{"formula": "Pd5AuCu8", "sg": "Amm2", "xc": "r²SCAN", "remark": "doubtful: the cell and its end members may not have kept one structure", "excess enthalpy over a mechanical mixture of I4/mmm Au3Cu4 and I4/mmm Pd3Cu4 [meV atom⁻¹]": -18.71}